DFT results

r²SCAN + Landauer transport gives bcc Mo Σ33 (33.6°) asymmetric grain boundary (-2 -13 5)/(-3 -3 2) with an C interstitial (site ranked 2 of 76 from the most stable by a learned potential, 0.72 solute atoms per nm²) (remark: this method missed its lab check on pure metals' clean boundaries) an added area-specific resistance vs. the undoped boundary of 0.030 fΩ m², a resistance-area product of 0.868 fΩ m², a mean electron reflection probability for incidence from the (-2 -13 5) grain of 51.7 %, a mean electron reflection probability for incidence from the (-3 -3 2) grain of 51.0 % and a Landauer conductance divided by cross-sectional area of 0.5911 ×10¹⁵ S/m².

PBEsol + Landauer transport predicts that C at the Σ11 (332)[1-10] symmetric tilt grain boundary in fcc Cu (interstitial, 3.34 solute atoms per nm²) (remark: the same calculation in r2SCAN missed its lab check on pure metals' clean boundaries; may not be converged) has an added area-specific resistance vs. the undoped boundary of 0.182 fΩ m², a resistance-area product of 0.364 fΩ m², an average electron reflection coefficient of 29.0 % and a Landauer conductance divided by cross-sectional area of 0.7968 ×10¹⁵ S/m².

PBEsol + Landauer transport predicts that substitutional P (Ni site) at the (011) twin boundary of NiSi in the MnP structure (3.01 solute atoms per nm²) (remark: the same calculation in r2SCAN missed its lab check on pure metals' clean boundaries; the solute changed the boundary's structure; may not be converged) has an added area-specific resistance vs. the undoped boundary of 0.25 fΩ m², a resistance-area product of 2.03 fΩ m², an average electron reflection coefficient of 53.6 % and a Landauer conductance divided by cross-sectional area of 0.2641 ×10¹⁵ S/m².

PBEsol + Landauer transport gives C at the (11-24)[1-100] symmetric tilt grain boundary in hcp Ru (interstitial, 3.1 solute atoms per nm²) (remark: the same calculation in r2SCAN missed its lab check on pure metals' clean boundaries; may not be converged) an added area-specific resistance vs. the undoped boundary of -0.137 fΩ m², a resistance-area product of 0.604 fΩ m², an average electron reflection coefficient of 51.4 % and a Landauer conductance divided by cross-sectional area of 0.8512 ×10¹⁵ S/m².

PBEsol + Landauer transport gives O_i at the 52.2° Σ75 (3 -4 0)/(2 -11 10) asymmetric GB in RuAl (CsCl type) (site ranked 115 of 127 from the most stable by a learned potential, 0.75 solute atoms per nm²) (remark: the same calculation in r2SCAN missed its lab check on pure metals' clean boundaries) an added area-specific resistance vs. the undoped boundary of 0.146 fΩ m², a resistance-area product of 1.42 fΩ m², a mean electron reflection probability for incidence from the (3 -4 0) grain of 66.0 %, a mean electron reflection probability for incidence from the (2 -11 10) grain of 66.1 % and a Landauer conductance divided by cross-sectional area of 0.4634 ×10¹⁵ S/m².

LAK + Landauer transport gives Ta on Ti sites of the (011) twin boundary in the C54 polymorph of TiSi2 (0.88 solute atoms per nm², with a the shortest axis and c the longest) (remark: the same calculation in r2SCAN missed its lab check on pure metals' clean boundaries; the solute hardly binds there; the solute's site lies off the boundary plane; may not be converged) an added area-specific resistance vs. the undoped boundary of 0.050 fΩ m², a resistance-area product of 0.864 fΩ m², an average electron reflection coefficient of 34.7 % and a Landauer conductance divided by cross-sectional area of 0.4017 ×10¹⁵ S/m².

PBEsol + Landauer transport predicts that Mg at the Σ5 (210)[001] symmetric tilt grain boundary in fcc Rh (substituting for Rh, 3.1 solute atoms per nm²) (remark: the same calculation in r2SCAN missed its lab check on pure metals' clean boundaries; may not be converged) has an added area-specific resistance vs. the undoped boundary of 0.15 fΩ m², a resistance-area product of 0.467 fΩ m², an average electron reflection coefficient of 52.3 % and a Landauer conductance divided by cross-sectional area of 1.118 ×10¹⁵ S/m².

r²SCAN + Landauer transport gives P on the Cu site at the (101)[010] symmetric tilt grain boundary of θ-CuAl2 (1.08 solute atoms per nm²) (remark: this method missed its lab check on pure metals' clean boundaries; a lower structure of the clean boundary exists; the solute hardly binds there; the solute's site lies off the boundary plane; may not be converged) an added area-specific resistance vs. the undoped boundary of 0.146 fΩ m², a resistance-area product of 0.814 fΩ m², an average electron reflection coefficient of 44.3 % and a Landauer conductance divided by cross-sectional area of 0.5442 ×10¹⁵ S/m².

PBEsol + Landauer transport gives zinc impurity at the Σ5 (210)[001] symmetric tilt boundary in fcc iridium (substituting for Ir, 1.21 solute atoms per nm²) (remark: the same calculation in r2SCAN missed its lab check on pure metals' clean boundaries; may not be converged) an added area-specific resistance vs. the undoped boundary of 0.113 fΩ m², a resistance-area product of 0.561 fΩ m², an average electron reflection coefficient of 53.7 % and a Landauer conductance divided by cross-sectional area of 0.9566 ×10¹⁵ S/m².

LAK + Landauer transport gives sulfur occupying nickel sites at a Σ7 (321)/[-111] symmetrical tilt boundary in NiAl with the CsCl structure (3.26 solute atoms per nm²) (remark: the same calculation in r2SCAN missed its lab check on pure metals' clean boundaries; the solute changed the boundary's structure; may not be converged) an added area-specific resistance vs. the undoped boundary of 0.765 fΩ m², a resistance-area product of 1.56 fΩ m², an average electron reflection coefficient of 61.9 % and a Landauer conductance divided by cross-sectional area of 0.3978 ×10¹⁵ S/m².

LAK + Landauer transport gives S on the Si site at the Σ11 (113)[1-10] symmetric tilt grain boundary of fluorite-structured CoSi2 (2.13 solute atoms per nm²) (remark: the same calculation in r2SCAN missed its lab check on pure metals' clean boundaries; may not be converged) an added area-specific resistance vs. the undoped boundary of 0.92 fΩ m², a resistance-area product of 2.98 fΩ m², an average electron reflection coefficient of 70.3 % and a Landauer conductance divided by cross-sectional area of 0.2362 ×10¹⁵ S/m².

r²SCAN + Landauer transport gives interstitial O at the Σ11 (113)[1-10] symmetric tilt grain boundary in L12 Al3Sc (1.81 solute atoms per nm²) (remark: this method missed its lab check on pure metals' clean boundaries; may not be converged) an added area-specific resistance vs. the undoped boundary of 0 fΩ m², a resistance-area product of 1.74 fΩ m², an average electron reflection coefficient of 49.8 % and a Landauer conductance divided by cross-sectional area of 0.2871 ×10¹⁵ S/m².